Simulation summary

- ordered FeSi0.25Ge0.75 (No. 229): GGA-PBEsol G_VRH 73.37 GPa, isotropic Young's modulus in the Voigt–Reuss–Hill (VRH) scheme 198.2 GPa, Γ-point frequency of the computational cell's topmost phonon branch 324.2 1/cm, enthalpy of mixing ΔH_mix from the Pm-3m end members FeSi and FeGe 27.25 meV/atom, ν_VRH 0.351, polycrystalline longitudinal sound velocity 6.078 km s⁻¹
- Cs2LiAlCl6 (No. 225): vdW-DF-cx G_VRH 18.17 GPa, isotropic Young's modulus in the Voigt–Reuss–Hill (VRH) scheme 45.17 GPa, elastic stiffness constant C11 48.25 GPa, elastic stiffness constant C12 19.87 GPa, elastic stiffness constant C44 21.43 GPa
- Cr3Si-type Mo3Sn: PET-OMAD-S (machine-learned potential) G_VRH 113.3 GPa, isotropic Young's modulus in the Voigt–Reuss–Hill (VRH) scheme 290.8 GPa, elastic stiffness constant C11 430.5 GPa, elastic stiffness constant C12 120.2 GPa, elastic stiffness constant C44 91.58 GPa, Γ-point frequency of the computational cell's topmost phonon branch 250.4 1/cm
- Mn5Al2 (R-3m): SevenNet-0 (machine-learned potential) G_VRH 53.80 GPa, isotropic Young's modulus in the Voigt–Reuss–Hill (VRH) scheme 140.6 GPa, elastic stiffness constant C11 194.2 GPa, elastic stiffness constant C12 81.60 GPa, elastic stiffness constant C13 75.04 GPa, elastic stiffness constant C33 247.2 GPa